Zr2CN (space group P4/mmm), +2.4% biaxial strain in the (001) plane by DFT-PBEsol → electronic density of states near the Fermi level (within about 0.2 eV) 0.263 states/eV per atom, mean Fermi velocity ⟨v_F⟩ 7.758 10⁵ m/s